DFT results

N occupying the oxygen site in a-In₂O₃, replacing O that was bonded to In at 2.06, 2.08, 2.19 and 2.24 Å, Fermi energy at the conduction band edge, with respect to ½N₂ and ½O₂
functional: r²SCAN
remark: a learned potential made the glass; not checked against measurements, and a related check on crystals missed; one site in one model
defect formation energy E^f[X^q] for q = +1: 5.49 eV
defect formation energy E^f[X^q] for q = -1: 4.71 eV

adsorbed H atom on O-precovered Ru(0001), O precoverage 7.9 × 10¹⁴ cm⁻², simulation cell of 1.02 nm² in the surface plane
functional: r2SCAN+rVV10//rev-vdW-DF2
remark: the same calculation in rev-vdW-DF2 missed its lab check on clean surfaces
E_form (ref. H₂(g)): -0.29 eV
change in E_ads with respect to the pristine surface (positive = less strongly bound): 0.44 eV

interstitial O near the interfaces of the Si(001)/SiO₂/HfO₂ stack, 1.1 Å into the amorphous SiO2 from interface 1, the upper (001) face of Si against SiO2, bonded to 2 Si at charge 0, bonded to 2 Si at charge -2, Fermi level at the VBM of Si, against O2 molecules
functional: HISS
remark: one site in one model; not converged with the cell's size; its depth differs with its charge; not checked against measurements
E^f (q = -1): 1.94 eV

CH₃CH₂CH₂C on Al/Ir-terminated IrAl(110)
functional: RPBE//rev-vdW-DF2
remark: the same calculation in rev-vdW-DF2 missed its lab check
formation energy w.r.t. CH₄(g) + H₂(g): 3.86 eV